Computed values

MnPd2Co (I4/mmm)
functional: DFT-HSE06
density of states within about 0.2 eV of the Fermi level: 0.374 states/eV per atom
spin polarisation near the Fermi level: -43.42 %
largest spin moment on one atom: 4.239 μB

HfMnRhNi (F-43m)
functional: revTPSS
formation energy: -0.41 eV/atom

tetragonal CaHfN$_2$ (I4$_1$/amd, tetragonal)
functional: HSE12s
electron effective mass: 0.22 m_e

tetragonal ZrTaCoSi$_2$ (I$\bar{4}$m2, tetragonal)
functional: DFT-PBEsol
bulk modulus: 173 GPa

Li2ZnGeS4 (Ama2)
functional: PBEsol+D3
remark: doubtful: it includes the strain energy of another functional's geometry
energy relative to the I-4 order: 17.51 meV/atom

cubic CsVCl$_6$ (F$\bar{4}$3m, cubic)
functional: DFT (LDA)
formation energy: -1.75 eV/atom

Y5As4Te (Immm)
functional: DFT-PBEsol
volume: 24.6 Å³/atom

n-butane (C$_4$H$_{10}$), -2.4% isotropic strain within the (001) plane
functional: HSE06+D3
density: 0.923 g/cm³
mean distance to the nearest neighbour: 1.093 Å
shortest distance from C to its first shell of neighbours: 1.091 Å
longest distance from C to its first shell of neighbours: 1.096 Å

tetragonal ordered MnSe$_{0.5}$S$_{0.25}$Te$_{0.25}$ (I$\bar{4}$2m, tetragonal)
functional: DFT-r2SCAN
remark: not the ground state
volume: 26.5 Å³/atom

Rb2SiF6 (Fm-3m)
functional: DFT (LDA)
remark: doubtful
hole mass (harmonic mean over directions): 8.184 m_e

hexagonal lanthanum oxide, strained +3% in shear between [1$\bar{1}$00] and [0001]
functional: TASK
remark: doubtful
hole mass (harmonic mean over directions): 2.123 m_e

Mg3MoN3 (Cmcm), +1.6% biaxial strain in the (001) plane
functional: DFT-r2SCAN
density of states within about 0.4 eV of the Fermi level: 0.101 states/eV per atom
energy relative to the unstrained cell: 4.951 meV/atom
mean in-plane stress, positive in tension: 4.354 GPa

orthorhombic Ba$_3$Al$_2$Ge$_2$ (Immm, orthorhombic)
functional: DFT-HSE06
formation energy: -0.54 eV/atom

Cu3InSnBi (R3)
functional: PET-OMAD-S (machine-learned potential)
volume: 19.2 Å³/atom

LaRhNiSnSb (P4/nmm), -3% biaxial strain in the (100) plane, other dimensions held
functional: DFT-PBEsol
calculated band gap: 0.00 eV

triclinic C$_{12}$H$_{12}$N$_2$Te$_2$ (P$\bar{1}$, triclinic)
functional: r2SCAN+D3(BJ)
hole mass (harmonic mean over directions): 1.295 m_e